r2SCAN predicts that ScNiSi3 (Cmmm) has a ΔHf of -0.65 eV/atom.
r2SCAN predicts that HgSb₂S₂Cl₂ (#12) has a ΔHf of -0.51 eV/atom.
r2SCAN gives SrCo₂PAs (#107) (remark: doubtful: it includes the strain energy of another functional's geometry) a ΔHf of -0.74 eV/atom.
LDA gives Zn5HgSe6 (P1) (remark: doubtful: it includes the strain energy of another functional's geometry) a ΔHf of -0.41 eV/atom.
r2SCAN predicts that NiAg₃Cu₂Al₈ (#6) (remark: doubtful: it includes the strain energy of another functional's geometry) has a ΔHf of -0.09 eV/atom.
BEEF-vdW predicts that Sc₃Ir₂Cu (#123) (remark: doubtful: it includes the strain energy of another functional's geometry) has a ΔHf of -0.80 eV/atom.
r2SCAN predicts that Pb₂SnSTe₂ (#164) has a ΔHf of -0.47 eV/atom.
HSE06 predicts that In5AlN4P2 (P3m1) has a ΔHf of -0.03 eV/atom.
PET-OMat-S (machine-learned potential) predicts that BaCaSb (#129) has a ΔHf of -0.86 eV/atom.
PBEsol gives CrIn₂Se₂S₂ (#74) a ΔHf of -0.52 eV/atom.
TPSS gives Bi₂Sb₄O₈BrCl (#139) a ΔHf of -1.29 eV/atom.
PBEsol gives BaNCOI (#62) a ΔHf of -1.46 eV/atom.
PBEsol predicts that InAl₂NP₂ (#119) has a ΔHf of -0.47 eV/atom.
AM05 predicts that AgAu₃Sn₄Sb₄ (#215) has a ΔHf of -0.03 eV/atom.
r2SCAN predicts that Sc₂Hf₂PdPt₁₁ (#139) has a ΔHf of -1.15 eV/atom.
WC predicts that AlB₂PAs₂ (#44) (remark: doubtful: it includes the strain energy of another functional's geometry) has a ΔHf of -0.13 eV/atom.
PBEsol gives DyCuSb₂ (#129) a ΔHf of -0.68 eV/atom.
MS1 predicts that Ti₂ZnAl (#123) (remark: doubtful: it includes the strain energy of another functional's geometry) has a ΔHf of -0.33 eV/atom.
r2SCAN gives YbFe₄Ge₂ (#136) (remark: doubtful: it includes the strain energy of another functional's geometry) a ΔHf of -0.13 eV/atom.
MACE-MPA-0 (machine-learned potential) gives AgAsO₂ (#5) a ΔHf of -0.94 eV/atom.
PBEsol gives Ag₄Al (#87) a ΔHf of -0.08 eV/atom.
r2SCAN+D3(BJ)-ATM predicts that ThCd₂ (#191) has a ΔHf of -0.21 eV/atom.
r2SCAN gives BaIrRhP₂ (#119) a ΔHf of -1.05 eV/atom.
MS1 predicts that Nb₃VO₁₀ (#6) (remark: doubtful: it includes the strain energy of another functional's geometry) has a ΔHf of -2.60 eV/atom.
PBEsol gives MoRh₂ (#62) a ΔHf of -0.27 eV/atom.
WC predicts that Mg₃ZnIn₂ (#123) (remark: doubtful: it includes the strain energy of another functional's geometry) has a ΔHf of -0.09 eV/atom.
SevenNet-0 (machine-learned potential) gives Y₃Cu₂Al (#123) a ΔHf of -0.31 eV/atom.
LDA gives Ti4SiCN (Cmc21) a ΔHf of -1.25 eV/atom.
r2SCAN predicts that Ti₃Zn₂Ga (#65) has a ΔHf of -0.35 eV/atom.
SevenNet-l3i5 (machine-learned potential) predicts that Sc3CoAg2 (Cmmm) has a ΔHf of -0.30 eV/atom.
SevenNet-0 (machine-learned potential) gives La₄Y₄Sn₃GeO₂ (#38) a ΔHf of -1.47 eV/atom.
HSE06 predicts that HfZr₂Ti₂N₅ (#71) (remark: doubtful: it includes the strain energy of another functional's geometry) has a ΔHf of -1.77 eV/atom.